Calculated properties

| Crystal | Space group | System | Functional | Remark | Result |
|---|---|---|---|---|---|
| c-silicon | - | defect pair of substitutional antimony and substitutional zinc (Sb$_{\mathrm{Si}}$–Zn$_{\mathrm{Si}}$) | r2SCAN meta-GGA | - | minimum energy found with respect to the nearest pair for charge -1 and defect–defect distance 3.85 Å 0.52 eV; minimum energy found with respect to the nearest pair for charge -1 and defect–defect distance 4.52 Å 0.59 eV; minimum energy found with respect to the nearest pair for charge -1 and defect–defect distance 5.45 Å 0.69 eV |
| Cu$_{3}$POSe$_{3}$ | Cm, No. 8 | oxygen self-interstitial (O$_{\mathrm{i}}$), optimal growth conditions for forming the defect | r2SCAN with HSE06 band edges | further charges may be stable | formation energy (charge 0, Fermi level at VBM) 1.60 eV; formation energy (charge -1, Fermi level at VBM) 3.21 eV; formation energy (charge -2, Fermi level at VBM) 4.45 eV |
| ordered CrSe$_{0.5}$S$_{1.5}$ (0001) surface | P3m1, No. 156 | top layer S, then Cr, S and Se, from the bulk band edges | r2SCAN+rVV10 | - | electron affinity χ 5.74 eV |
| Al2(CN2)3 | R-3c | (01-12) surface, ending in N over C | r2SCAN meta-GGA | - | computed energy gap at the surface 3.15 eV |
| In$_{2}$BaAs$_{2}$ (10-1) surface | P2/m, No. 10 | top layer a half layer of Ba, then Ba, from the bulk band edges | r2SCAN+rVV10 | - | electron affinity χ 1.61 eV |
| SrCuAs | P63/mmc | Li on Sr's site | HSE06 hybrid DFT | - | acceptor level (-/0) above E$_{v}$ 0.00 eV; acceptor level (-/0) below E$_{c}$ 0.54 eV |
| Al$_{5}$Ag$_{2}$Sr (100) surface | Immm, No. 71 | top layer Al5Ag2Sr, then Al5Ag2Sr | r2SCAN meta-GGA | - | azimuthally averaged tensile surface stress 1.7 N/m |
| PtSrSi (110) surface | P2$_{1}$3, No. 198 | top layer Sr, then PtSrSi | r2SCAN meta-GGA | - | surface relaxation Δz of the outer Sr atoms (relative to the slab center, outward positive) -0.28 Å |